1. In₈Te₂Se₃S₃, neutral selenium antisite on the indium site (site 7 of 8) in a sheet, calculated in a cell of 32 atoms: r²SCAN (remark: doubtful: the cell, or its vacuum, may be too small for this result) electron affinity 4.53 eV
2. orthorhombic Mg₁₀LaPd₂ (space group Fmmm, No. 69): BEEF-vdW density of states within about 0.4 eV of the Fermi level 0.540 states/eV per atom
3. In4GaAs4N (space group I4/m): SCAN+rVV10 computed band gap 0.00 eV
4. monoclinic K₂S₂O₅ (space group P2₁/m, No. 11), neutral potassium vacancy (site 2 of 2), calculated in a cell of 36 atoms: HSE06 computed widest gap near the Fermi level 4.171 eV, computed gap between filled and empty levels 0.000 eV, net spin moment of the cell 1 μB, largest spin moment on one atom 0.075 μB